First-principles data

We ran hybrid DFT (HSE06) on monoclinic TiSnP2O8 (space group P2_1/m) and found that its calculated E_g is 3.08 eV.
When triclinic Al2CaSiO6 (space group P1) is calculated with hybrid DFT (HSE06), the calculated E_g is 6.62 eV.
When tetragonal Ga4Nb2Hf (space group I4/mmm) is calculated with DFT (r2SCAN), the calculated E_g is 0.00 eV.
When MgFeGa4O8 (space group Cm) is calculated with hybrid DFT (HSE06), the calculated E_g is 1.01 eV.